First-principles data

| Formula | System | Functional | Remark | Adsorbate charge state from Bader charge analysis (net charge, electron gain negative) [e] | E_vac(after adsorption) − E_vac(before adsorption) [eV] |
|---|---|---|---|---|---|
| SiH2Cl2 adsorption on clean Ia-3 In2O3(111) | coverage 0.56 × 10¹⁴ cm⁻², molecular state | r²SCAN+rVV10 | at best metastable, as a reacted form is lower in r2SCAN+rVV10 | 0.11 | 0.81 |